Within r2SCAN+rVV10, RaSiAs2 (space group I-42d) is found to have a VB1–VB2 splitting of 0.93 eV.
calcium disulphide (CaS2) (space group I4/mcm) was studied in DFT-r2SCAN, where its VB1–VB2 splitting equals 1.25 eV.
Cs2SnO2 (space group P212121) was studied in r2SCAN+rVV10, where its VB1–VB2 splitting equals 0.13 eV.
Within r2SCAN+rVV10, C16H22Br2N2 (space group P-1) is found to have a VB1–VB2 splitting of 0.02 eV.
LiAg3TiSe4 (space group P-43m) was studied in r2SCAN+rVV10, where its VB1–VB2 splitting equals 0.00 eV.
Within r2SCAN+rVV10, lutetium tribromide (LuBr3) (space group R-3) is found to have a VB1–VB2 splitting of 0.06 eV.
BaAg2Te2Se6 (space group P-1) was studied in r2SCAN+rVV10, where its VB1–VB2 splitting equals 0.27 eV.
BiAuIn4Se8 (space group R3m) was studied in r2SCAN+rVV10, where its VB1–VB2 splitting equals 0.00 eV.
Within DFT-r2SCAN, ordered In0.5Ga0.5N (space group I-42d) is found to have a VB1–VB2 splitting of 0.00 eV.
magnesium metastannate (MgSnO3) (space group Pnma) was studied in DFT-r2SCAN, where its VB1–VB2 splitting equals 0.00 eV.
Within r2SCAN+rVV10, ordered AlSb0.25As0.75 (space group P-43m) is found to have a VB1–VB2 splitting of 0.00 eV.
Within DFT-r2SCAN, Ba(ClO3)2·H2O (space group C2/c) is found to have a VB1–VB2 splitting of 0.00 eV.
Within r2SCAN+rVV10, C7H14N4O5S (space group P1) is found to have a VB1–VB2 splitting of 0.15 eV.
Within r2SCAN+rVV10, C8H12Br2Se (space group C2/c) is found to have a VB1–VB2 splitting of 0.50 eV.
NaSr2LaTi4O12 (space group P-42m) was studied in DFT-r2SCAN, where its VB1–VB2 splitting equals 0.25 eV.
Within r2SCAN+rVV10, C8H8N4O2S (space group Cc) is found to have a VB1–VB2 splitting of 0.00 eV.
C6H11N3 (space group C2/c) was studied in r2SCAN+rVV10, where its VB1–VB2 splitting equals 0.00 eV.
CaY2F8 (space group C2/m) was studied in DFT-r2SCAN, where its VB1–VB2 splitting equals 0.02 eV.
Within r2SCAN+rVV10, RbYCuCl5 (space group C2/c) is found to have a VB1–VB2 splitting of 0.00 eV.
Within r2SCAN+rVV10, HgInTeI (space group P3m1) is found to have a VB1–VB2 splitting of 0.68 eV.
Within r2SCAN+rVV10, Fr2NaTlCl6 (space group Fm-3m) is found to have a VB1–VB2 splitting of 0.00 eV.
Fr2KGa9 (space group I-4m2) was studied in DFT-r2SCAN, where its VB1–VB2 splitting equals 0.47 eV.
Within DFT-r2SCAN, Fr2HoAgF6 (space group Fm-3m) is found to have a VB1–VB2 splitting of 0.00 eV.
FrOH·H2O (space group Amm2) was studied in DFT-r2SCAN, where its VB1–VB2 splitting equals 0.25 eV.